Computed values

* SiO2 (amorphous, low density), one Ne atom, at one cell's bottleneck, in a ring of 8 Si and 8 O atoms, centred 2.29 Å from the nearest atom of the undisturbed glass, closest contact Ne to O 2.51 Å: PBE0-D3(BJ) on r2SCAN+rVV10 geometries (remark: not checked against measurements; the glass is a bond-switching model) barrier to permeation (highest point of the easiest path through the glass, relative to the free gas) 0.23 eV, barrier to diffusion (highest point of the easiest path through the glass, relative to the lowest site) 0.29 eV